Calculated properties

| formula | symmetry | lab value | functional | Debye temperature from elastic wave velocities [K] |
|---|---|---|---|---|
| LiSb₃O₄Br₂ | Amm2 | - | HSE | 282.0 |
| Hg₂Pt₂Ga | C2/c | - | PET-OMat-S (machine-learned potential) | 159.2 |
| Al₂SnTe | I4̄2d | - | r²SCAN | 269.1 |
| Ru₇Ga₃ | C2/m | - | GGA-PBEsol | 373.4 |
| YZrN₂ | P4/mmm | - | AM05 | 678.0 |
| Na2HCl | P4/mmm | - | LDA | 391.3 |
| MnFeRhGe | F4̄3m | - | GGA-PBEsol | 444.7 |
| Mg₆SnSSe₆ | R3m | - | r²SCAN | 371.8 |
| LaZrN₂ | P4/mmm | - | r²SCAN | 518.0 |
| ZnSiSbAs | I212121 | - | GGA-PBEsol | 309.1 |
| HfZrAg | I4mm | - | r²SCAN | 269.1 |
| SiSeO | P3₁ | - | r²SCAN | 356.6 |
| gamma-CsPbI₃ | Pnma | - | r²SCAN | 102.0 |
| Y₂Ni₃ | Cmce | - | HSE | 258.1 |
| Sr2ZnGeN | P21/m | - | GGA-PBEsol | 278.6 |
| InN | P4₂/mnm | InN (P63mc): Debye temperature = 660 K (298 K) | r²SCAN | 354.6 |
| ZnSiO3 | R3c | - | GGA-PBEsol | 832.3 |
| TaPd | P4/mmm | - | HSE | 303.0 |
| ordered Mg₀.₂₅Cd₀.₂₅Hg₀.₅Te | R3m | - | r²SCAN | 152.7 |
| AuPd4In | Cmmm | - | HSEsol | 261.0 |
| In₂AlNAs₂ | Imm2 | - | PET-OMat-S (machine-learned potential) | 191.3 |
| CaZnSi | P-6m2 | - | GGA-PBEsol | 405.9 |
| TiW5 | C2/m | - | GGA-PBEsol | 364.9 |
| YCuGa | C2/m | - | HSE | 334.7 |